{"formula": "LaCe2I6", "sg": "P-1", "xc": "r2SCAN+rVV10", "site moments (La) [μB]": -0.37}
{"formula": "FeTi3Te6", "sg": "R-3", "xc": "r2SCAN", "site moments (Fe) [μB]": 3.28, "site moments (Te) [μB]": 0.09}
{"formula": "K2Li2IrO4", "sg": "C2/m", "xc": "r2SCAN", "site moments (Ir) [μB]": 0.48}
{"formula": "NiInS2", "sg": "Cc", "xc": "r2SCAN", "site moments (Ni) [μB]": 0.88}
{"formula": "KCu2SnF8", "sg": "P-1", "xc": "r2SCAN+U", "site moments (Cu) [μB]": 0.41}
{"formula": "MnPdTe6", "sg": "R-3", "xc": "r2SCAN+rVV10", "site moments (Mn) [μB]": 3.19, "site moments (Te) [μB]": -0.07}
{"formula": "Cu3Mg(OH)6Cl2", "sg": "P-3m1", "xc": "r2SCAN+U+rVV10", "site moments (Cu) [μB]": 0.72, "site moments (O) [μB]": 0.06}
{"formula": "MgFeGe", "sg": "P4/nmm", "xc": "r2SCAN", "site moments (Fe) [μB]": 2.69, "site moments (Ge) [μB]": -0.08}
{"formula": "BaLa2Mg", "sg": "P4mm", "xc": "r2SCAN", "site moments (Mg) [μB]": -0.06}
{"formula": "orthoferrite EuFeO3", "sg": "Pnma", "xc": "r2SCAN+U", "site moments (Eu) [μB]": 5.99}
{"formula": "LuVF6", "sg": "C2/m", "xc": "r2SCAN+U", "site moments (V) [μB]": 1.55}
{"formula": "Cs3Rb2OsO6", "sg": "C2/m", "xc": "r2SCAN", "site moments (Os) [μB]": 0.41}
{"formula": "SrEu(OH)2Br2", "sg": "Cm", "xc": "r2SCAN", "site moments (Eu) [μB]": 6.73}
{"formula": "CrFe2Ni", "sg": "I-4m2", "xc": "r2SCAN", "site moments (Cr) [μB]": -2.59, "site moments (Ni) [μB]": 0.42}
{"formula": "Na3CeY2O6", "sg": "C2/m", "xc": "r2SCAN+U", "site moments (Ce) [μB]": 0.93}
{"formula": "Ti4FeRh3", "sg": "P4/mmm", "xc": "r2SCAN", "site moments (Fe) [μB]": 1.67}
{"formula": "Na2PuCl5", "sg": "Cmcm", "xc": "r2SCAN+rVV10", "site moments (Pu) [μB]": 4.67}
{"formula": "Y3Ga", "sg": "I-4", "xc": "r2SCAN", "site moments (Ga) [μB]": -0.05}
{"formula": "NaNpCl5", "sg": "C2/c", "xc": "r2SCAN+U", "site moments (Np) [μB]": 2.86}
{"formula": "V3WMn4", "sg": "Pmmm", "xc": "r2SCAN", "site moments (W) [μB]": -0.80}
{"formula": "NiP2O7", "sg": "P-1", "xc": "r2SCAN+U", "site moments (Ni) [μB]": 1.85}
{"formula": "CoCrTeO6", "sg": "P-31c", "xc": "r2SCAN+U", "site moments (Co) [μB]": 2.70, "site moments (Cr) [μB]": -1.91, "site moments (O) [μB]": 0.08}
{"formula": "Fe2Pt8Ag", "sg": "C2/m", "xc": "r2SCAN", "site moments (Fe) [μB]": 3.48}
{"formula": "Rb3Ba2PuO6", "sg": "C2/m", "xc": "r2SCAN+U", "site moments (Pu) [μB]": 2.84}
{"formula": "ScVFe4", "sg": "F-43m", "xc": "r2SCAN", "site moments (Sc) [μB]": -0.46, "site moments (V) [μB]": -2.45, "site moments (Fe) [μB]": 2.55}
{"formula": "UHO", "sg": "F-43m", "xc": "r2SCAN", "site moments (U) [μB]": 2.20, "site moments (H) [μB]": 0.05}
{"formula": "EuH2SiO4", "sg": "I-42d", "xc": "r2SCAN", "site moments (Eu) [μB]": 6.79}
{"formula": "K2PaBr6", "sg": "P21/c", "xc": "r2SCAN+rVV10", "site moments (Pa) [μB]": 0.96}
{"formula": "K5TiCl8", "sg": "Cmmm", "xc": "r2SCAN+U+rVV10", "site moments (Ti) [μB]": 0.84}
{"formula": "Ca2CuF6", "sg": "Cmce", "xc": "r2SCAN", "site moments (Cu) [μB]": 0.77}
{"formula": "Fe2NiPd", "sg": "I4/mmm", "xc": "r2SCAN", "site moments (Fe) [μB]": 3.11, "site moments (Ni) [μB]": 0.83, "site moments (Pd) [μB]": 0.33}
{"formula": "Cu2Ti3W(PO4)6", "sg": "P1", "xc": "r2SCAN+U", "site moments (W) [μB]": 0.93}